{"formula": "Sn2GeSb6Te12", "case": "2D slab", "xc": "PBE", "remark": "doubtful: the cell and its end members may not have kept one structure", "mixing energy relative to isostructural GeSb2Te4 and SnSb2Te4 sheets [meV/atom]": 2.789}
{"formula": "Ti2CN", "sg": "R-3m, rhombohedral", "case": "(10-10) surface plane, 3.5 Å film", "xc": "PBEsol", "work function Φ [eV]": 3.27}
{"formula": "Li2TaNbS6", "sg": "R3, rhombohedral", "xc": "PBEsol", "average volume per atom [Å^3/atom]": 18.7}
{"formula": "orthorhombic barium metagermanate", "xc": "r2SCAN0", "calculated band gap [eV]": 6.57}
{"formula": "Ta3Nb", "sg": "Fm-3m", "case": "neutral Ta-on-Nb antisite, 32-atom cell", "xc": "PBEsol", "average outward movement of the atoms coordinating the defect site [Å]": 0.008, "maximum host-atom displacement [Å]": 0.017}
{"formula": "Ta2NbN3", "sg": "P-6, hexagonal", "case": "Bi_Ta (3-fold site), 25% Bi", "xc": "PBEsol", "electronic DOS in a window of about ±0.4 eV centered on the Fermi energy [states/eV per atom]": 0.254}
{"formula": "In3GaGeTe5", "sg": "C2, monoclinic", "case": "Bi_Te (site 5 of 5), 1 in 15", "xc": "r2SCAN", "cell parameter a [Å]": 7.467, "cell length b [Å]": 21.64, "unit-cell parameter c [Å]": 4.342, "mean distance between the dopant and its 6 nearest neighbours [Å]": 3.023, "per-atom volume change ΔV/V_0 [%]": 0.065}
{"formula": "CaSiGe", "sg": "R3m", "case": "(11-20) surface, 9.7 Å film", "xc": "r2SCAN", "average nearest-neighbor distance [Å]": 2.600, "slab thickness between the outermost nuclei [Å]": 8.186, "minimum atomic pair distance r_min [Å]": 2.364}
{"formula": "In2Ga2AlP5", "sg": "R3m, rhombohedral", "case": "(11-20) surface plane, 7.9 Å film", "xc": "LDA", "remark": "doubtful: it includes the strain energy of another functional's geometry", "E_surf [J/m²]": 0.84}
{"formula": "Hf3ZrO8", "sg": "P1", "xc": "PBEsol", "hole effective mass (harmonic mean over directions) [m0]": 1.946, "arithmetic mean of the Voigt and Reuss shear moduli [GPa]": 111.3, "modulus of elasticity (Hill average) [GPa]": 285.4, "highest Γ-point phonon frequency of the simulation cell [cm^-1]": 722.6, "energy of mixing ΔE_mix (reference states: ZrO2 and HfO2, both in space group Pca21) [meV/atom]": 0.178, "Hill-averaged Poisson ratio": 0.282}
{"formula": "aluminium arsenide", "case": "(110) thin film, about 8 Å thick, with Sb for the outermost As", "xc": "r2SCAN", "calculated direct band gap [eV]": 1.237}
{"formula": "germanium", "case": "(001) surface plane, 18.7 Å film, hydrogen-capped", "xc": "HSE06", "valence band maximum below the vacuum level [eV]": 4.80}